Computed values

Task: estimate the scalar-relativistic PBE0 result for an isolated neutral Ne–Hf atom pair (lowest state found, referenced to the free atoms) (remark: not checked against measurements; lacks spin-orbit coupling, which matters here).
Answer: interaction energy at a separation of 1.4 Å 13.28 eV, interaction energy at a separation of 1.5 Å 8.656 eV, interaction energy at a separation of 1.6 Å 5.745 eV, interaction energy at a separation of 1.8 Å 2.620 eV, interaction energy at a separation of 2 Å 1.306 eV and interaction energy at a separation of 2.2 Å 0.741 eV

Task: estimate the scalar-relativistic MP2 result for an isolated neutral O–Mg atom pair (lowest state found, referenced to the free atoms) (remark: not checked against measurements).
Answer: interaction energy at a separation of 0.07 Å 12396.3 eV, interaction energy at a separation of 0.1 Å 7349.0 eV, interaction energy at a separation of 0.125 Å 5157.2 eV, interaction energy at a separation of 0.15 Å 3806.2 eV, interaction energy at a separation of 0.2 Å 2303.3 eV and interaction energy at a separation of 0.25 Å 1509.0 eV

Q: What does scalar-relativistic ωB97M-V give for an isolated pair of neutral He and Hg atoms (lowest electronic state found, relative to the separate atoms) (remark: not checked against measurements)?
A: The interaction energy at a separation of 1.4 Å is 5.878 eV, the interaction energy at a separation of 1.5 Å is 4.243 eV, the interaction energy at a separation of 1.6 Å is 3.098 eV, the interaction energy at a separation of 1.8 Å is 1.687 eV, the interaction energy at a separation of 2 Å is 0.927 eV and the interaction energy at a separation of 2.2 Å is 0.506 eV.

Task: estimate the scalar-relativistic LDA result for an isolated neutral F–Ca atom pair (lowest state found, referenced to the free atoms) (remark: not checked against measurements).
Answer: interaction energy at a separation of 1.5 Å -3.789 eV and interaction energy at a separation of 1.6 Å -5.349 eV

Q: What does scalar-relativistic LDA give for an isolated neutral Ca–Xe atom pair (lowest state found, referenced to the free atoms) (remark: not checked against measurements)?
A: The interaction energy at a separation of 1.2 Å is 92.79 eV, the interaction energy at a separation of 1.3 Å is 66.16 eV, the interaction energy at a separation of 1.4 Å is 48.05 eV, the interaction energy at a separation of 1.5 Å is 34.58 eV, the interaction energy at a separation of 1.6 Å is 24.83 eV and the interaction energy at a separation of 1.8 Å is 12.84 eV.

Task: estimate the scalar-relativistic LDA result for an isolated pair of neutral F and Ir atoms (lowest electronic state found, relative to the separate atoms) (remark: not checked against measurements; lacks spin-orbit coupling, which matters here).
Answer: interaction energy at a separation of 1.4 Å -0.068 eV, interaction energy at a separation of 1.5 Å -3.153 eV and interaction energy at a separation of 1.6 Å -4.670 eV

Task: estimate the scalar-relativistic MP2 result for an isolated neutral Ti–Cs atom pair (lowest state found, referenced to the free atoms) (remark: not checked against measurements).
Answer: interaction energy at a separation of 0.4 Å 3687.7 eV, interaction energy at a separation of 0.45 Å 2689.0 eV, interaction energy at a separation of 0.5 Å 1977.5 eV, interaction energy at a separation of 0.6 Å 1090.3 eV, interaction energy at a separation of 0.7 Å 648.1 eV and interaction energy at a separation of 0.8 Å 412.9 eV

Task: estimate the scalar-relativistic MP2 result for an isolated neutral Kr–Rh atom pair (lowest state found, referenced to the free atoms) (remark: not checked against measurements; less sure, as one determinant describes the pair poorly).
Answer: interaction energy at a separation of 2.6 Å -0.361 eV

Task: estimate the scalar-relativistic Hartree-Fock result for an isolated pair of neutral Ar and Mo atoms (lowest electronic state found, relative to the separate atoms) (remark: not checked against measurements).
Answer: interaction energy at a separation of 2 Å 4.090 eV, interaction energy at a separation of 2.2 Å 2.192 eV, interaction energy at a separation of 2.4 Å 1.248 eV, interaction energy at a separation of 2.6 Å 0.755 eV, interaction energy at a separation of 2.8 Å 0.480 eV and interaction energy at a separation of 3 Å 0.314 eV

Q: What does scalar-relativistic LDA give for an isolated neutral K–Pd atom pair (lowest state found, referenced to the free atoms) (remark: not checked against measurements)?
A: The interaction energy at a separation of 2 Å is -1.124 eV and the interaction energy at a separation of 2.2 Å is -1.691 eV.

Q: What does scalar-relativistic LDA give for an isolated pair of neutral Zn and La atoms (lowest electronic state found, relative to the separate atoms) (remark: not checked against measurements)?
A: The interaction energy at a separation of 0.7 Å is 763.0 eV, the interaction energy at a separation of 0.8 Å is 452.0 eV, the interaction energy at a separation of 0.9 Å is 270.7 eV, the interaction energy at a separation of 1 Å is 167.4 eV, the interaction energy at a separation of 1.1 Å is 107.3 eV and the interaction energy at a separation of 1.2 Å is 70.60 eV.

Q: What does scalar-relativistic LDA give for an isolated pair of neutral V and Tl atoms (lowest electronic state found, relative to the separate atoms) (remark: not checked against measurements; lacks spin-orbit coupling, which matters here)?
A: The interaction energy at a separation of 1.6 Å is 14.21 eV, the interaction energy at a separation of 1.8 Å is 5.233 eV, the interaction energy at a separation of 2 Å is 0.857 eV, the interaction energy at a separation of 2.2 Å is -1.103 eV and the interaction energy at a separation of 2.4 Å is -1.874 eV.

Task: estimate the scalar-relativistic LDA result for an isolated neutral Li–Ag atom pair (lowest state found, referenced to the free atoms) (remark: not checked against measurements).
Answer: interaction energy at a separation of 0.8 Å 66.84 eV, interaction energy at a separation of 0.9 Å 41.36 eV, interaction energy at a separation of 1 Å 25.49 eV, interaction energy at a separation of 1.1 Å 15.63 eV, interaction energy at a separation of 1.2 Å 9.464 eV and interaction energy at a separation of 1.3 Å 5.532 eV

Q: What does scalar-relativistic ωB97M-V give for an isolated neutral He–Li atom pair (lowest state found, referenced to the free atoms) (remark: not checked against measurements)?
A: The interaction energy at a separation of 0.05 Å is 1366.8 eV, the interaction energy at a separation of 0.07 Å is 890.9 eV, the interaction energy at a separation of 0.1 Å is 548.2 eV, the interaction energy at a separation of 0.125 Å is 397.5 eV, the interaction energy at a separation of 0.15 Å is 303.0 eV and the interaction energy at a separation of 0.2 Å is 195.1 eV.

Q: What does scalar-relativistic r²SCAN give for an isolated neutral N–Au atom pair (lowest state found, referenced to the free atoms) (remark: not checked against measurements)?
A: The interaction energy at a separation of 1.8 Å is -2.266 eV.

Q: What does scalar-relativistic CCSD(T) give for an isolated neutral Ga–Zr atom pair (lowest state found, referenced to the free atoms) (remark: not checked against measurements)?
A: The interaction energy at a separation of 2 Å is 1.054 eV, the interaction energy at a separation of 2.2 Å is -0.384 eV and the interaction energy at a separation of 2.4 Å is -1.166 eV.

Task: estimate the scalar-relativistic MP2 result for an isolated neutral Sn–Te atom pair (lowest state found, referenced to the free atoms) (remark: not checked against measurements).
Answer: interaction energy at a separation of 0.9 Å 477.2 eV, interaction energy at a separation of 1 Å 301.6 eV, interaction energy at a separation of 1.1 Å 191.5 eV, interaction energy at a separation of 1.2 Å 123.1 eV, interaction energy at a separation of 1.3 Å 80.06 eV and interaction energy at a separation of 1.4 Å 52.35 eV

Q: What does scalar-relativistic MP2 give for an isolated neutral Ni–Tc atom pair (lowest state found, referenced to the free atoms) (remark: not checked against measurements; less sure, as one determinant describes the pair poorly)?
A: The interaction energy at a separation of 2 Å is -1.816 eV.

Q: What does scalar-relativistic Hartree-Fock give for an isolated pair of neutral Ne and Ag atoms (lowest electronic state found, relative to the separate atoms) (remark: not checked against measurements)?
A: The interaction energy at a separation of 1.1 Å is 52.61 eV, the interaction energy at a separation of 1.2 Å is 33.87 eV, the interaction energy at a separation of 1.3 Å is 21.79 eV, the interaction energy at a separation of 1.4 Å is 14.08 eV, the interaction energy at a separation of 1.5 Å is 9.179 eV and the interaction energy at a separation of 1.6 Å is 6.051 eV.

Q: What does scalar-relativistic ωB97M-V give for an isolated neutral Ru–W atom pair (lowest state found, referenced to the free atoms) (remark: not checked against measurements; lacks spin-orbit coupling, which matters here)?
A: The interaction energy at a separation of 1.8 Å is -2.044 eV and the interaction energy at a separation of 2 Å is -3.353 eV.

Q: What does scalar-relativistic LDA give for an isolated neutral Ta–Pt atom pair (lowest state found, referenced to the free atoms) (remark: not checked against measurements; lacks spin-orbit coupling, which matters here)?
A: The interaction energy at a separation of 1.1 Å is 171.9 eV, the interaction energy at a separation of 1.2 Å is 103.5 eV, the interaction energy at a separation of 1.3 Å is 61.34 eV, the interaction energy at a separation of 1.4 Å is 35.02 eV, the interaction energy at a separation of 1.5 Å is 18.40 eV and the interaction energy at a separation of 1.6 Å is 7.997 eV.

Q: What does scalar-relativistic LDA give for an isolated neutral S–Cu atom pair (lowest state found, referenced to the free atoms) (remark: not checked against measurements)?
A: The interaction energy at a separation of 1.1 Å is 33.58 eV, the interaction energy at a separation of 1.2 Å is 19.78 eV, the interaction energy at a separation of 1.3 Å is 10.76 eV, the interaction energy at a separation of 1.4 Å is 4.846 eV, the interaction energy at a separation of 1.5 Å is 1.031 eV and the interaction energy at a separation of 1.6 Å is -1.349 eV.

Q: What does scalar-relativistic CCSD(T) give for an isolated neutral Cl–Ca atom pair (lowest state found, referenced to the free atoms) (remark: not checked against measurements; less sure, as one determinant describes the pair poorly)?
A: The interaction energy at a separation of 0.5 Å is 793.9 eV.

Q: What does scalar-relativistic Hartree-Fock give for an isolated neutral F–Nb atom pair (lowest state found, referenced to the free atoms) (remark: not checked against measurements)?
A: The interaction energy at a separation of 1.1 Å is 28.17 eV, the interaction energy at a separation of 1.2 Å is 16.02 eV, the interaction energy at a separation of 1.3 Å is 8.196 eV, the interaction energy at a separation of 1.4 Å is 3.199 eV, the interaction energy at a separation of 1.5 Å is -0.079 eV and the interaction energy at a separation of 1.6 Å is -2.116 eV.

Task: estimate the scalar-relativistic ωB97M-V result for an isolated neutral Kr–Ta atom pair (lowest state found, referenced to the free atoms) (remark: not checked against measurements; lacks spin-orbit coupling, which matters here).
Answer: interaction energy at a separation of 1.1 Å 144.2 eV, interaction energy at a separation of 1.2 Å 96.09 eV, interaction energy at a separation of 1.3 Å 64.66 eV, interaction energy at a separation of 1.4 Å 43.82 eV, interaction energy at a separation of 1.5 Å 29.85 eV and interaction energy at a separation of 1.6 Å 20.41 eV

Task: estimate the scalar-relativistic r²SCAN result for an isolated neutral As–Kr atom pair (lowest state found, referenced to the free atoms) (remark: not checked against measurements).
Answer: interaction energy at a separation of 0.3 Å 7704.2 eV, interaction energy at a separation of 0.35 Å 5169.4 eV, interaction energy at a separation of 0.4 Å 3616.0 eV, interaction energy at a separation of 0.45 Å 2578.5 eV, interaction energy at a separation of 0.5 Å 1891.3 eV and interaction energy at a separation of 0.6 Å 1078.5 eV

Q: What does scalar-relativistic ωB97M-V give for an isolated neutral Br–Ru atom pair (lowest state found, referenced to the free atoms) (remark: not checked against measurements)?
A: The interaction energy at a separation of 2.2 Å is -3.173 eV.

Q: What does scalar-relativistic Hartree-Fock give for an isolated neutral He–Ni atom pair (lowest state found, referenced to the free atoms) (remark: not checked against measurements)?
A: The interaction energy at a separation of 0.25 Å is 764.8 eV, the interaction energy at a separation of 0.3 Å is 492.4 eV, the interaction energy at a separation of 0.35 Å is 329.2 eV, the interaction energy at a separation of 0.4 Å is 228.0 eV, the interaction energy at a separation of 0.45 Å is 163.2 eV and the interaction energy at a separation of 0.5 Å is 120.2 eV.

Q: What does scalar-relativistic MP2 give for an isolated pair of neutral Ge and Tl atoms (lowest electronic state found, relative to the separate atoms) (remark: not checked against measurements; lacks spin-orbit coupling, which matters here)?
A: The interaction energy at a separation of 1.8 Å is 4.613 eV, the interaction energy at a separation of 2 Å is 0.869 eV, the interaction energy at a separation of 2.2 Å is -1.002 eV and the interaction energy at a separation of 2.4 Å is -1.837 eV.

Task: estimate the scalar-relativistic MP2 result for an isolated pair of neutral La and W atoms (lowest electronic state found, relative to the separate atoms) (remark: not checked against measurements; lacks spin-orbit coupling, which matters here; far from CCSD(T), as second order isn't enough).
Answer: interaction energy at a separation of 1.6 Å 14.86 eV and interaction energy at a separation of 1.8 Å 1.869 eV

Task: estimate the scalar-relativistic r²SCAN result for an isolated neutral He–Ar atom pair (lowest state found, referenced to the free atoms) (remark: this method missed its lab check on noble gases' repulsion below 80 eV).
Answer: interaction energy at a separation of 0.05 Å 7409.8 eV, interaction energy at a separation of 0.07 Å 4743.3 eV, interaction energy at a separation of 0.1 Å 2836.6 eV, interaction energy at a separation of 0.125 Å 2006.1 eV, interaction energy at a separation of 0.15 Å 1492.7 eV and interaction energy at a separation of 0.2 Å 921.1 eV

Q: What does scalar-relativistic r²SCAN give for an isolated neutral Be–Zr atom pair (lowest state found, referenced to the free atoms) (remark: not checked against measurements)?
A: The interaction energy at a separation of 0.35 Å is 994.8 eV, the interaction energy at a separation of 0.4 Å is 708.6 eV, the interaction energy at a separation of 0.45 Å is 514.5 eV, the interaction energy at a separation of 0.5 Å is 381.4 eV and the interaction energy at a separation of 0.6 Å is 222.7 eV.